DFT results

When a (0001) film of Mn3Fe (about 12 Å thick ({0001} on the underlying hexagonal axes), with Ni for the outermost Fe) is calculated with DFT-PBEsol, the work function φ is 5.05 eV.